Computed values

formula & system & functional & remark & transition level above valence band of amorphous InGaZnO4 (+1/0) [eV] \\
\hline
V_Ga–3H near the a-Al$_2$O$_3$/a-InGaZnO$_4$ interface & within non-crystalline InGaZnO$_4$, 2.2 Å from interface no. 1 & HISS & one site in one model; a metastable level in HSE06; the passivant doesn't stay bonded at the defect; the defect moves or rebonds away from this site; includes a wider rearrangement of the stack; its depth differs with its charge; the same calculation in HSE06 missed its lab check & 1.18 \\